DFT results

| Formula | Symmetry | Functional | Remark | Mixing enthalpy with respect to Fm-3m MgO and Fm-3m MgS [meV/atom] |
|---|---|---|---|---|
| Mg4SO3 | Pm-3m | GGA-PBE | doubtful: the cell and its end members may not have kept one structure | 318.7 |
| Mg2SO | No. 123 | GGA-PBEsol | doubtful: the cell and its end members may not have kept one structure | 373.3 |